Compound  System  Functional  Remark  Reaction energy [eV]
O vacancy close to the Si(001)/Si4O5N2 interface  0.3 Å into the amorphous Si4O5N2 from interface 1, total charge 0, reaction: Si-Si + H2O → Si-OH + H-Si  HISS  one path at one site in one model; an end point may not be fully relaxed; the path dips below its start; the path dips below its end; not checked against measurements  -0.49
a Si dangling bond (backed by three Si) near the interface of HfSiO4 on Si(001)  0.6 Å into the Si from interface 1, the upper (001) face of Si against HfSiO4, total charge 0, reaction: Si• + HF → Si-F + H  r2SCAN  one path at one site in one model; the released atom ends up bonded, not free; not checked against measurements  0.75
Si•(O₂Si) dangling bond near the Si(001)/SiO2 boundary in interface model 2  0.9 Å into the amorphous SiO2 from interface 1, total charge 0, reaction: Si-H → bare Si + H on a nearby anion  HSE06  one path at one site in one model; this method missed its lab check  2.53
regular In-O bond near the a-HfO2/a-In2O3 interface  0.5 Å into the amorphous In2O3 from interface 1, total charge 0, reaction: among the atoms of In-O + H2, a step that breaks In-O, In-O, In-O, In-O, In-O, In-O and H-H and forms In-O, In-O, In-O, In-H, In-H, In-O, In-O, In-O and O-H  r²SCAN+rVV10  one path at one site in one model; not checked against measurements  -0.66
regular Zn-O bond near the a-HfO2/a-InGaZnO4 interface  0.4 Å into the amorphous HfO2 from interface 1, total charge 0, reaction: Zn-O + H2 → Zn-H + H-O  HISS  one path at one site in one model; the reactants have a lower arrangement; the products have a lower arrangement; not checked against measurements  0.42
an N vacancy near the interface of Si3N4 on the polar faces of GaN  1.2 Å into the amorphous Si3N4 from interface 1, the Ga face, (0001), of GaN against Si3N4, total charge +2, reaction: H in the N vacancy → the vacancy + H on a nearby anion  HISS  one path at one site in one model; the products have a lower arrangement; not checked against measurements  0.22
As dangling bond with one As, one Ga and one In back-bond near the Al2O3/As-terminated In0.5Ga0.5As(001) interface  1.4 Å into the In0.5Ga0.5As from interface 2, the lower As-terminated (001) face of In0.5Ga0.5As against Al2O3, total charge 0, reaction: As• + H2 → As-H + H  LC-ωPBE  one path at one site in one model; the dangling bond's spin starts on another atom; the released atom ends up bonded, not free; the end is hardly a minimum; not checked against measurements  0.39
a Ga dangling bond (backed by three N) near the interface of SiO2 on GaN(1-100)  0.7 Å into the GaN from interface 2, total charge 0, reaction: Ga• + H2 → Ga-H + H  LC-ωPBE  one path at one site in one model; not checked against measurements  1.03